Formula; Symmetry; Case; Method; Remark; Result
NiGe; Pnma; slip by [010] on (001), between atomic planes 1.00 Å apart, axes b < a < c; LDA on r2SCAN geometries; not checked against measurements; unstable stacking energy, atoms relaxed only perpendicular to the fault plane 1637 mJ/m²
hafnium diboride; P6/mmm; slip by 1/3[11-2-3] on (01-11), interplanar spacing 1.43 Å at the slip plane; PBEsol on r2SCAN geometries; not checked against measurements; unstable stacking energy, atoms relaxed only perpendicular to the fault plane 4459 mJ/m²
zirconium(III) nitride; Fm-3m; slip by 1/2[1-10] on (110), in-plane biaxial strain of −2% (negative = compressive); RPBE on r2SCAN geometries; not checked against measurements; unstable stacking energy, atoms relaxed only perpendicular to the fault plane 1310 mJ/m²
carborundum; F-43m; slip by 1/2[1-10] on (111), shuffle plane, n-type with a carrier density of 10×10²⁰ cm⁻³; LDA on r2SCAN geometries; not checked against measurements; unstable stacking energy, atoms relaxed only perpendicular to the fault plane 3804 mJ/m²
aluminium arsenide; F-43m; slip by 1/6[11-2] on (111), glide-set plane; LDA on r2SCAN geometries; not checked against measurements; "unstable stacking energy, atoms relaxed only perpendicular to the fault plane 1338 mJ/m²; generalized stacking fault energy (GSFE) at the end of the slip path, relaxed only normal to the fault plane 19.3 mJ/m²"
CaF2; Fm-3m; slip by 1/2[1-10] on (110), between atomic planes 1.92 Å apart; PBEsol on r2SCAN geometries; not checked against measurements; γ_usf, relaxed parallel as well as perpendicular to the slip plane 1283 mJ/m²
iridium; Fm-3m; slip by 1/6[11-2] on (111); RPBE on r2SCAN geometries; not checked against measurements; "unstable stacking energy, atoms relaxed only perpendicular to the fault plane 642 mJ/m²; generalized stacking fault energy (GSFE) at the end of the slip path, relaxed only normal to the fault plane 358 mJ/m²"
beryllium monoxide; P63mc; slip by 1/3[-12-10] on (10-10), cut through the narrow interlayer gap, 0.78 Å wide; r²SCAN; not checked against measurements; "γ_usf, relaxed parallel as well as perpendicular to the slip plane 2369 mJ/m²; u_max/u_slip on the γ-line, relaxed both normal to the plane and sideways 0.5"
boron nitride; P63mc; slip by 1/3[-1-123] on (11-22), interplanar spacing 0.82 Å at the slip plane; PBEsol on r2SCAN geometries; not checked against measurements; unstable stacking energy, atoms relaxed only perpendicular to the fault plane 7082 mJ/m²
germanium(IV) oxide; P42/mnm; slip by [100] on (001), interplanar spacing 1.44 Å at the slip plane; HSE06 on r2SCAN geometries; not checked against measurements; unstable stacking energy, atoms relaxed only perpendicular to the fault plane 5364 mJ/m²
indium monophosphide; F-43m; slip by 1/6[11-2] on (111), glide set, electron-doped to 2×10²⁰ e⁻/cm³; PBEsol on r2SCAN geometries; not checked against measurements; "unstable stacking energy, atoms relaxed only perpendicular to the fault plane 1104 mJ/m²; generalized stacking fault energy (GSFE) at the end of the slip path, relaxed only normal to the fault plane 21.8 mJ/m²"
CoSi2; Fm-3m; slip by 1/2[1-10] on (111), between atomic planes 1.54 Å apart, under 3% compressive strain along the plane's normal, counting the work against that constant stress; LDA on r2SCAN geometries; not checked against measurements; unstable stacking energy, atoms relaxed only perpendicular to the fault plane 1918 mJ/m²
gallium monophosphide; F-43m; slip by 1/6[11-2] on (111), glide set, 3% normal extension of the slip plane, enthalpy-type fault energy at the fixed normal stress this strain produces; r²SCAN; not checked against measurements; "unstable stacking energy, atoms relaxed only perpendicular to the fault plane 1322 mJ/m²; fraction of the full slip at which the generalized stacking fault energy peaks, relaxed only along the normal 0.5; ideal shear strength (atoms relaxed only normal to the slip plane) 19.64 GPa; generalized stacking fault energy (GSFE) at the end of the slip path, relaxed only normal to the fault plane 31.7 mJ/m²"
aluminium antimonide; F-43m; slip by 1/2[1-10] on (111), shuffle set; LDA on r2SCAN geometries; not checked against measurements; γ_usf, relaxed parallel as well as perpendicular to the slip plane 760 mJ/m²
zinc monosulfide; F-43m; slip by 1/2[1-10] on (110); r²SCAN; not checked against measurements; "γ_usf, relaxed parallel as well as perpendicular to the slip plane 1000 mJ/m²; u_max/u_slip on the γ-line, relaxed both normal to the plane and sideways 0.5"
hafnium metal; P63/mmc; slip by 1/3[-1-123] on (11-22); RPBE on r2SCAN geometries; not checked against measurements; γ_usf, relaxed parallel as well as perpendicular to the slip plane 893 mJ/m²
gallium mononitride; P63mc; slip by 1/3[2-1-10] on (0001), shuffle set; r²SCAN; not checked against measurements; "unstable stacking energy, atoms relaxed only perpendicular to the fault plane 2556 mJ/m²; fraction of the full slip at which the generalized stacking fault energy peaks, relaxed only along the normal 0.5; ideal shear strength (atoms relaxed only normal to the slip plane) 26.26 GPa"
titanium monoaluminide; P4/mmm; slip by 1/2[1-10] on (111); RPBE on r2SCAN geometries; not checked against measurements; unstable stacking energy, atoms relaxed only perpendicular to the fault plane 843 mJ/m²
platinum monosilicide; Pnma; slip by [010] on (101), spacing of the two atomic layers either side of the cut: 1.53 Å, lattice constants in the order b < a < c; LDA on r2SCAN geometries; not checked against measurements; unstable stacking energy, atoms relaxed only perpendicular to the fault plane 822 mJ/m²
scandium(III) nitride; Fm-3m; slip by 1/6[-1-12] on (111); PBEsol on r2SCAN geometries; not checked against measurements; "unstable stacking energy, atoms relaxed only perpendicular to the fault plane 2107 mJ/m²; generalized stacking fault energy (GSFE) at the end of the slip path, relaxed only normal to the fault plane 2104 mJ/m²"
indium monoarsenide; F-43m; slip by 1/2[1-10] on (111), on the shuffle plane, 3% out-of-plane stretch, constant-stress work term included; HSE06 on r2SCAN geometries; "not checked against measurements; the cell has little or no gap"; unstable stacking energy, atoms relaxed only perpendicular to the fault plane 912 mJ/m²
indium metal; I4/mmm; slip by [010] on (001); RPBE on r2SCAN geometries; not checked against measurements; unstable stacking energy, atoms relaxed only perpendicular to the fault plane 43.7 mJ/m²
rhenium; P63/mmc; slip by 1/3[1-100] on (0001), in-plane biaxial strain of +2% (positive = tensile); RPBE on r2SCAN geometries; not checked against measurements; "unstable stacking energy, atoms relaxed only perpendicular to the fault plane 596 mJ/m²; generalized stacking fault energy (GSFE) at the end of the slip path, relaxed only normal to the fault plane 198 mJ/m²"
aluminium nitride; P63mc; slip by 1/3[-12-10] on (10-10), interplanar spacing at the slip plane 1.78 Å, 2% biaxial tensile strain in the slip plane; r²SCAN; not checked against measurements; "unstable stacking energy, atoms relaxed only perpendicular to the fault plane 2990 mJ/m²; fraction of the full slip at which the generalized stacking fault energy peaks, relaxed only along the normal 0.5; ideal shear strength (atoms relaxed only normal to the slip plane) 30.45 GPa"